| Formula | Case | Theory | Remark | Isotropic ⁷³Ge hyperfine coupling a [MHz] | Axial ⁷³Ge hyperfine coupling b (A∥ = a + 2b) [MHz] |
|---|---|---|---|---|---|
| Ge | substitutional bismuth atom paired with a substitutional sulfur atom, at the measured lattice, charge 0, spin 1/2, about Cs symmetry, nucleus: Ge with 3 Ge at 2.43 to 2.45 Å and 1 Bi at 2.72 Å, 6.18 Å from the atom with the most spin | DD-PBE0 on HSE06 geometries | this charge is never the stable one; sensitive to the k-mesh; rough, as it's sensitive to the k-mesh; the isotropic part lacks core polarization | -29.1 | -0.77 |